First-principles data

Calculations on a zirconium substitutional on tantalum in ScTaFe4 (F-43m, #216) (1 in 4) with AM05 (remark: doubtful: it includes the strain energy of another functional's geometry) yield a substitution energy of -0.38 eV.

Calculations on a (11-20)-oriented surface of SrBeSbH (P3m1, #156) (8.4 Å film) with r2SCAN+D3(BJ)-ATM yield an ionization energy of 4.46 eV.

Calculations on LaScPd2Ga2 (P-3m1, #164) with BLYP yield a density of states within about 0.2 eV of the Fermi level of 0.746 states/eV per atom.

Calculations on K6CuSi2O8 (P-1) with PBEsol+SOC yield a largest spin moment on one atom of 0.517 μB and a largest orbital moment on one atom, in size of 0.026 μB.

With r2SCAN, we obtain for a rhenium substitutional on zinc in hexagonal ZnTiO3 (1 in 8) a lattice constant a of 5.100 Å, a lattice constant c of 13.77 Å, a mean distance from the doped site to its 6 nearest neighbours of 2.054 Å and a change in volume per atom of 0.371 %.

With PBEsol, we obtain for an antimony substitutional on tellurium (site 2 of 5) in Pb8Sn2Se5Te5 (P1, #1) (1 in 10) a lattice constant a of 4.383 Å, a lattice constant b of 7.667 Å, a lattice constant c of 18.15 Å, a mean distance from the doped site to its 6 nearest neighbours of 3.115 Å and a change in volume per atom of -0.724 %.

With r2SCAN, we obtain for a (100)-oriented surface of Mg2Zn3Te5 (I-4m2, #119) (8.8 Å film) a theoretical smallest direct gap of 2.448 eV.

With HSE06, we obtain for ScIrSn (P4/nmm, #129) a density of states within about 0.4 eV of the Fermi level of 0.216 states/eV per atom.

With PBEsol+SOC, we obtain for LaPtGa2Al4 (P4/mmm, #123) a density of states within about 0.4 eV of the Fermi level of 0.216 states/eV per atom.

Calculations on a (110)-oriented surface of NbPdSi (Pnma, #62) (4.9 Å film) with r2SCAN yield a density of states within about 0.2 eV of the Fermi level of 0.640 states/eV per atom.

Calculations on a (010)-oriented surface of Ge2Bi2Se5 (Cm, #8) (5.7 Å film) with r2SCAN+rVV10 (remark: doubtful: it includes the strain energy of another functional's geometry) yield a surface energy of 0.22 J/m2.

Calculations on PdCuIn4 (I422, #97) with TM yield a density of states within about 0.4 eV of the Fermi level of 0.383 states/eV per atom.

Calculations on Cl substituting for O in a sheet of TeO3 (1 in 24) with HSE06 (remark: doubtful: the moment doesn't fit the electron count, so bands are partly filled on this k-mesh) yield a theoretical widest gap near the Fermi level of 3.478 eV, a theoretical gap between filled and empty levels of 0.000 eV, a net spin moment of the cell of 0.501 μB and a largest spin moment on one atom of 0.070 μB.

With r2SCAN, we obtain for Mg7In (P-6m2, #187) a density of states within about 0.4 eV of the Fermi level of 0.388 states/eV per atom.

Calculations on a (010)-oriented surface of Ru3Co2Ni2 (Cm, #8) (3.9 Å film) with HISS (remark: doubtful: the run may have ended in a false, metastable or unconverged electronic or spin state) yield a net magnetic moment of 1.55 μB/atom.

With vdW-DF2, we obtain for a neutral gallium-on-nickel antisite defect in Ca3Ni2Ga3 (P-1, #2) (32-atom cell, from the pure elements) (remark: doubtful: it includes the strain energy of another functional's geometry) a formation energy of 0.90 eV.

With PBEsol, we obtain for a scandium substitutional on aluminum in gamma-TiAl (P4/mmm, #123) (1 in 16) a density of states within about 0.4 eV of the Fermi level of 0.948 states/eV per atom.

With PBEsol, we obtain for a tellurium substitutional on selenium (6-fold site) in Nb3Se4 (P63/m, #176) (1 in 24) a density of states within about 0.4 eV of the Fermi level of 0.423 states/eV per atom.

Calculations on a technetium substitutional on manganese in a sheet of Mn2NiO8 (1 in 6) with r2SCAN+rVV10 yield a substitution energy of -1.39 eV.

With HSE06, we obtain for the (100) surface of Mg2Zn2Al (P4/mbm) (13.2 Å film) a density of states within about 0.2 eV of the Fermi level of 0.363 states/eV per atom.

With vdW-DF-C09, we obtain for Co4Ni (I4/m) a density of states within about 0.2 eV of the Fermi level of 1.059 states/eV per atom, a spin polarisation near the Fermi level of -68.39 % and a largest spin moment on one atom of 1.572 μB.

With PET-OMAD-S (machine-learned potential), we obtain for In2PSb (P21/m, #11) a formation energy of 0.07 eV/atom.

With MACE-MPA-0 (machine-learned potential), we obtain for Y2MoWAs6 (Pm) a volume of 30.3 Å³/atom.

Calculations on a cadmium substitutional on zinc in MgZnS2 (Pmc21, #26) (1 in 8) with r2SCAN yield a lattice constant a of 3.929 Å, a lattice constant b of 6.816 Å, a lattice constant c of 6.395 Å, a mean distance from the doped site to its 4 nearest neighbours of 2.530 Å and a change in volume per atom of 1.609 %.